Computed values

Task: estimate the r2SCAN + Landauer transport result for Ni at the Σ9 (111)/(-1-15)[1-10] asymmetric tilt grain boundary in fcc Cu (substituting for Cu, 1.0 solute atoms per nm²) (remark: this method missed its lab check on pure metals' clean boundaries; a lower structure may exist; the solute hardly binds there; the solute's site lies off the boundary plane; may not be converged).
Answer: increase in resistance-area product over the clean boundary 0.007 fΩ m², AR 0.150 fΩ m², average reflection probability R for electrons incident from the (111) grain 13.9 %, average reflection probability R for electrons incident from the (-1-15) grain 14.9 % and Landauer conductance divided by cross-sectional area 0.9611 ×10¹⁵ S/m²

Q: What does HSE06 ΔSCF on r2SCAN geometries give for a Ga atom (neighbours O at 1.88, 1.90, 1.98, 1.99 and 2.08 Å; nearest metal Ga at 2.95 Å; 2.54 Å from the defect) at interstitial H (charge +1; as a hydroxyl; nearest metals Ga at 2.5 Å, Ga at 2.5 Å, Ga at 3.3 Å, Zn at 3.4 Å and Ga at 3.5 Å) in amorphous In-Ga-Zn-O (In:Ga:Zn = 1:3:2) (remark: not checked against measurements; a learned potential made the glass; without the cell's charged background, about 0.2 eV higher per unit of positive charge)?
A: The gallium 2p core-level binding energy minus its mean value in the film without defects is 0.77 eV.

Q: What does r2SCAN-D4/SMD//B3LYP-D4 give for the aqueous cleavage of the Si-O bond of Si(OH)2-O in the ring Si(OH)2O(SiH2O)2 (a cluster model of strained SiO2) by F⁻ with NH4⁺ (3 further explicit waters, etchant at 1 mol/L, its parts already together, associative path) (remark: this method missed its lab check)?
A: The Gibbs free energy of association of the separated reactants into the reactant complex at 25 °C is 6.5 kJ mol⁻¹, the free energy of the Si–F bond-forming transition state TS1 relative to the isolated reactants at 25 °C is 32.5 kJ mol⁻¹, the ΔGIM relative to the sum of the isolated reactants (adduct intermediate, T = 25 °C) is 17.2 kJ mol⁻¹, the Gibbs energy of the Si–O cleavage transition state (TS2) at 25 °C measured from the reactants at infinite separation is 41.3 kJ mol⁻¹ and the free energy of the product complex with respect to the isolated reactants at 25 °C is -0.4 kJ mol⁻¹.

Q: What does rev-vdW-DF2 give for atomic F adsorbed on Al/Ir-terminated IrAl(110) precovered with 15.6 Al per nm² (1.02 nm² cell) (remark: this method missed its lab check on clean surfaces; the surface itself rearranges)?
A: The adsorption energy E_ads (negative = bound) is -5.53 eV and the adsorption energy penalty vs. the clean surface (positive = weaker binding) is -1.01 eV.

Task: estimate the binary-encounter-Bethe (BEB) theory on G0W0 levels//ωB97X-D3(BJ) result for gaseous C2Cl4 (name: tetrachloroethylene) (remark: this method missed its lab check).
Answer: maximum total electron ionization cross section σ_max 16.9 Å²

Q: What does r2SCAN+rVV10 give for a surface Al atom (bonded to 9 Al, and to W of the adsorbate; 0.2 Å above the adsorbate-free surface's top heavy atom) beside the adsorbed product of the step W(CO)5* → W(CO)4* + CO* (earlier: W(CO)6 dissociates at its bond to CO) on bare Al(111) slab (coverage 0.91 per nm²) (remark: the product may have lower forms)?
A: The lower end of the Al–Al bond-length range is 2.81 angstrom, the maximum bond distance r_max(Al–Al) is 2.99 angstrom and the bond length between surface Al and adsorbate W is 3.13 angstrom.

Task: estimate the PBEsol on r2SCAN geometries result for a Zr atom occupying an Al lattice site (Zr_Al) in tetragonal Al3Nb [I4/mmm] (the lowest of the inequivalent sites) (remark: not checked against measurements).
Answer: solution energy of Zr relative to bulk Zr and bulk Al 0.87 eV

Task: estimate the HSE06 at r2SCAN's lattice result for a P atom occupying a Si lattice site neighboring a Si-site vacancy (P_Si–V_Si) in zircon-type HfO4Si (charge 0, C1 symmetry, local vibrational mode: the highest of 2, mainly a stretch of O-O) (remark: its lab check passed, but had no case like this; may lie within the host's longitudinal optical band).
Answer: wave number within the harmonic approximation 1261 cm-1